Q: What does hybrid DFT (HSE06) give for Au1 Ba1 Ga1 Pd1 Sn1 in P4/nmm, tetragonal?
A: The calculated band gap is 0.00 eV.

Task: estimate the r²SCAN+rVV10 result for BaLa3Se4 in P63/mmc.
Answer: wavelength (dip in reflectance) 420 nm and reflectance (dip in reflectance) 9 %

Task: estimate the DFT (r2SCAN) result for Co3S4 in Fd-3m.
Answer: Neel temperature 248 K, mean field temperature 346 K, Curie Weiss temperature -281 K, magnon bandwidth 69 meV and fastest magnon speed 29 km/s

Task: estimate the DFT (r2SCAN) result for Cu3 F10 Tl4 in I4/mmm, tetragonal.
Answer: states at Fermi level with spin-orbit coupling 0.13 per eV per atom

Q: What does r²SCAN+rVV10 give for La1 Na3 Np2 Se6 in C2/m, monoclinic?
A: The energy above hull is 0.0 meV/atom, the cohesive energy is 4.63 eV/atom, the density is 5.91 g/cm³ and the formation energy with spin-orbit coupling is -1.792 eV/atom.

Q: What does r²SCAN+rVV10 give for K1 Li2 Nb1 Se4 in I4̄2m, tetragonal?
A: The nearest neighbours (Nb–Se) is 2.41 Å, the nearest neighbours (Li–Se) is 2.65 Å and the nearest neighbours (K–Se) is 3.29 Å.

Q: What does r²SCAN+U shifted to the HSE06 gap give for Ac1 F6 Li1 Ni1 in P312, trigonal?
A: The onset of direct absorption at 1 per μm is 6.67 eV, the calculated onset above band gap is 0.12 eV, the onset of direct absorption at 10 per μm is 8.37 eV, the direct absorption at 589 nm is 0.00 per μm and the efficiency of an ideal solar cell 0.5 μm thick by direct absorption is 0.0 %.

Task: estimate the r²SCAN+rVV10 result for Ag1 C1 N1 O1 in P2₁/m, monoclinic.
Answer: hole mass (along b) 1.2 m_e, hole mass (at 43° from a) 1.2 m_e and hole mass (at 43° from the normal to the ab plane) 6.0 m_e